underdense amorphous InGaZnO4 of density 4.75 g/cm³, O atom (bonded to 2 In and 1 Zn at 1.98 to 2.12 Å), pristine, quenched model 3 | DFT-r2SCAN (remark: such values missed their lab check; a learned potential made the glass) | quadrupole coupling C_Q of ¹⁷O: -3.10 MHz | field-gradient asymmetry η: 0.87